First-principles data

At the B2GP-PLYP-D3(BJ)//ωB97X-D3(BJ) level, the gas-phase DEA reaction NFCl + e⁻ → NF⁻ + Cl (remark: not checked against measurements) shows a 0 K thermochemical threshold energy of 1.70 eV.
According to ωB97M-V//ωB97X-D3(BJ), the gas-phase ion-pair formation e⁻ + NiCl2(SMe2) → NiCl(SMe2)⁺ + Cl⁻ + e⁻ (remark: not checked against measurements) has a 0 K thermochemical threshold energy of 7.40 eV.
At the B2GP-PLYP-D3(BJ)//ωB97X-D3(BJ) level, the gas-phase dissociative electron attachment e⁻ + AlMe3(NMe3) → AlMe3⁻ + NMe3 (remark: not checked against measurements) shows a 0 K thermochemical threshold energy of 1.31 eV.
According to ωB97M-V//ωB97X-D3(BJ), the gas-phase dissociative electron attachment e⁻ + IrMe(CO) → Ir(CO)⁻ + CH3 (remark: not checked against measurements; unsure, as CCSD(T) disagrees) has a 0 K thermochemical threshold energy of 1.35 eV.
At the PBE0-D3(BJ)//ωB97X-D3(BJ) level, the gas-phase dissociative ionization e⁻ + MoOCl(NEtMe) → MoO(NEtMe) + Cl⁺ + 2 e⁻ (remark: not checked against measurements; a ground state's spin is unsure) shows a 0 K thermochemical threshold energy of 17.38 eV.
At the B2GP-PLYP-D3(BJ)//ωB97X-D3(BJ) level, the gas-phase dissociative ionization e⁻ + Si(allyl)F3 → Si(allyl)F2 + F⁺ + 2 e⁻ (remark: not checked against measurements) shows a 0 K thermochemical threshold energy of 24.16 eV.
At the B2GP-PLYP-D3(BJ)//ωB97X-D3(BJ) level, the gas-phase ion-pair formation e⁻ + SeCl(OEt) → Se(OEt)⁺ + Cl⁻ + e⁻ (remark: not checked against measurements) shows a 0 K thermochemical threshold energy of 7.54 eV.
At the ωB97M-V//ωB97X-D3(BJ) level, the loss of I⁻ from RhI3 on gas-phase electron attachment to leave neutral RhI2 (remark: not checked against measurements; the double hybrid and the other functionals disagree; a ground state's spin is unsure) shows a 0 K thermochemical threshold energy of -1.52 eV.
At the B2GP-PLYP-D3(BJ)//ωB97X-D3(BJ) level, the gas-phase dissociative electron attachment e⁻ + GeF4(SMe2) → GeF3(SMe2) + F⁻ (remark: not checked against measurements) shows a 0 K thermochemical threshold energy of 1.70 eV.
According to r2SCAN-D4//ωB97X-D3(BJ), the gas-phase dissociative ionization e⁻ + B(tBu)Cl2 → B(tBu)Cl + Cl⁺ + 2 e⁻ (remark: not checked against measurements) has a 0 K thermochemical threshold energy of 18.11 eV.
At the PBE0-D3(BJ)//ωB97X-D3(BJ) level, the gas-phase dissociative electron attachment e⁻ + CrO2 → CrO⁻ + O (remark: not checked against measurements; a ground state's spin is unsure) shows a 0 K thermochemical threshold energy of 3.78 eV.
At the r2SCAN-D4//ωB97X-D3(BJ) level, the gas-phase ion-pair formation e⁻ + GeMe3(OSiH3) → GeMe2(OSiH3)⁺ + CH3⁻ + e⁻ (remark: not checked against measurements) shows a 0 K thermochemical threshold energy of 9.87 eV.
According to r2SCAN-D4//ωB97X-D3(BJ), the gas-phase dissociative electron attachment e⁻ + VCl3(NHMe) → VCl3 + NHMe⁻ (remark: not checked against measurements) has a 0 K thermochemical threshold energy of 2.80 eV.
According to r2SCAN-D4//ωB97X-D3(BJ), the gas-phase dissociative electron attachment e⁻ + Hf(MeCp)(NMe2)3 → Hf(NMe2)3⁻ + MeCp (remark: not checked against measurements) has a 0 K thermochemical threshold energy of 3.96 eV.
At the ωB97M-V//ωB97X-D3(BJ) level, the gas-phase ion-pair formation e⁻ + BMe2(OAc) → BMe(OAc)⁺ + CH3⁻ + e⁻ (remark: not checked against measurements) shows a 0 K thermochemical threshold energy of 9.88 eV.
According to B2GP-PLYP-D3(BJ)//ωB97X-D3(BJ), the gas-phase DEA reaction WF2Cl3 + e⁻ → WF2Cl2⁻ + Cl (remark: not checked against measurements) has a 0 K thermochemical threshold energy of 0.90 eV.